First-principles data

Calculations on Hf2LaNaO6 (I-42m) (-1% (110) biaxial strain) with DFT (r2SCAN) yield a strain perpendicular to the (110) plane of 0.588 %.
Calculations on InCuCs2Br6 (I4/mmm) (+1.5% (110) biaxial strain) with DFT-PBE yield a strain perpendicular to the (110) plane of -1.004 %.
Calculations on Ti2CO2 (I-4m2) (+2.4% (110) biaxial strain) with PBE+D3(BJ) yield a strain perpendicular to the (110) plane of -2.040 %.
With DFT-PBEsol, we obtain for AlGaP2 (P-4m2) (+2.4% (110) biaxial strain) a strain perpendicular to the (110) plane of -2.375 %.
Calculations on Li2La2Ti3O10 (I4/mmm) (+2% biaxial strain in the (110) plane) with DFT-PBEsol yield a strain perpendicular to the (110) plane of -1.232 %.
With DFT-PBEsol, we obtain for GaMoAs (I4mm) (+1.6% (110) biaxial strain) a strain perpendicular to the (110) plane of -0.589 %.
Calculations on In2Al5As7 (I-4m2) (-3% biaxial strain in the (110) plane) with DFT-PBEsol yield a strain perpendicular to the (110) plane of 3.009 %.
With DFT-PBEsol, we obtain for Hf2SrBaO6 (P4/mmm) (-1.5% (110) biaxial strain) a strain perpendicular to the (110) plane of 1.028 %.